Calculated properties

* the reaction Ni(acac)2* + H* → Ni(acac)* + Hacac* on Ni/Si-terminated NiSi(111) precovered with 2.6 H per nm², 1.54 nm² cell, Hacac: acetylacetone (enol), acac: acetylacetonate: optB88-vdW//rev-vdW-DF2 (remark: the same calculation in rev-vdW-DF2 missed its lab check on clean surfaces' barriers; only an estimate, as no saddle converged; it binds differently on the clean surface; the clean surface's cell may differ in width; the clean surface's value is doubtful) TS energy shift, covered minus clean surface, gas-referenced 1.17 eV
* the reaction MoBr4* → MoBr3* + Br* on Mo(110) precovered with 5.3 I per nm², 1.12 nm² cell: r2SCAN+rVV10//rev-vdW-DF2 (remark: the same calculation in rev-vdW-DF2 missed its lab check on clean surfaces' barriers; the barrier may be too high, as the path starts above the reactants' lowest state; the layer rearranges into a higher form than its reference, and a lower one may exist; the barrier may be too low, as DFT didn't follow the whole path; the clean surface's value is doubtful) TS energy shift, covered minus clean surface, gas-referenced 4.88 eV
* CH₃OH* → CH₃O* + H* on ethylbenzene-precovered Ru(0001) (1.3 molecules/nm²), 1.59 nm² cell, PhEt: ethylbenzene: RPBE//rev-vdW-DF2 (remark: the clean surface's cell may differ in width) TS energy shift, covered minus clean surface, gas-referenced 0.04 eV
* reaction Al(CH3)3* → Al(CH3)2* + CH3* on Al/Ni-terminated NiAl(110) precovered with 1.8 (Cp) per nm², slab area 1.64 × 10⁻¹⁴ cm² per cell: r2SCAN+rVV10//rev-vdW-DF2 (remark: the same calculation in rev-vdW-DF2 missed its lab check on clean surfaces' barriers; the clean surface's cell may differ in width; the top lies below the separated reactants or products) TS energy shift, covered minus clean surface, gas-referenced 0.17 eV